Task: estimate the DFT-r2SCAN result for the (010) surface of AgSn2Se3 (space group Immm) (11.4 Å film).
Answer: mean distance to the nearest neighbour 2.694 Å, distance between the film's outermost nuclei 8.734 Å and shortest distance between two atoms 2.603 Å

Q: What does DFT-HSE06 give for the (100) surface of Ga2AlN2P (space group Imm2) (10.2 Å film)?
A: The mean distance to the nearest neighbour is 1.954 Å, the distance between the film's outermost nuclei is 9.562 Å and the shortest distance between two atoms is 1.792 Å.

Q: What does DFT-r2SCAN give for the (010) surface of Ni2Zr3Ge4 (space group C2/m) (4.0 Å film)?
A: The mean distance to the nearest neighbour is 2.454 Å, the distance between the film's outermost nuclei is 2.496 Å and the shortest distance between two atoms is 2.384 Å.

Q: What does DFT-HSE06 give for the (001) surface of scheelite-type ScVO4 (space group I41/a) (7.9 Å film)?
A: The mean distance to the nearest neighbour is 1.773 Å, the distance between the film's outermost nuclei is 7.106 Å and the shortest distance between two atoms is 1.677 Å.

Q: What does DFT-r2SCAN give for the Co$_3$Fe$_2$Mn(1 1 0) surface (space group P4/mmm) (film thickness 8.0 Å)?
A: The mean distance to the nearest neighbour is 2.414 Å, the distance between the film's outermost nuclei is 6.103 Å and the shortest distance between two atoms is 2.392 Å.

Task: estimate the DFT-PBEsol result for a (001)-cut slab of Zn$_5$Mn$_2$ (thickness ≈ 10 Å, indexed as {11-23} in the underlying hexagonal cell, Cr substituted for the outermost Mn).
Answer: mean distance to the nearest neighbour 2.566 Å, height between the outermost atoms 9.339 Å and distance from a replaced site to the nearest atom of the rest of the film 2.658 Å

Task: estimate the r2SCAN+rVV10 result for an atomically thin sheet of molybdenum ditelluride (space group P$\bar{6}$m2) (2L).
Answer: mean distance to the nearest neighbour 2.720 Å, height between the outermost atoms 10.86 Å and mean spacing of the layers 7.271 Å

Q: What does DFT-r2SCAN give for the Ir$_5$Mo(0 1 0) surface (space group C2/m) (film thickness 7.7 Å)?
A: The mean distance to the nearest neighbour is 2.605 Å, the distance between the film's outermost nuclei is 5.654 Å and the shortest distance between two atoms is 2.586 Å.